{"compound": "amorphous InGaZnO4", "system": "In atom (neighbours O at 2.11, 2.12 and 2.19 Å; H at 1.98 Å; nearest metal Zn at 2.99 Å; 1.94 Å from the defect) with the most spin in its sphere at an O vacancy holding one H (charge 0; as H on metal; the missing O was bonded to 2 In and 1 Zn; nearest metals In at 1.9 Å, In at 2.2 Å, Zn at 2.4 Å, Ga at 3.4 Å and Ga at 3.6 Å)", "method": "HSE06 on r²SCAN geometries", "remark": "not checked against measurements; a learned potential made the glass; it may ionize in a larger cell; this method's Ga and In couplings were 30 to 70% too small in two measured radicals; the isotropic part lacks core polarization; this form is never the stable one in HSE06", "¹¹⁵In isotropic hyperfine coupling constant [MHz]": 5492, "smallest-magnitude principal value of the ¹¹⁵In hyperfine tensor [MHz]": 5420, "principal value of A(¹¹⁵In) with the second-largest magnitude [MHz]": 5429, "principal value of A(¹¹⁵In) with the largest magnitude [MHz]": 5627}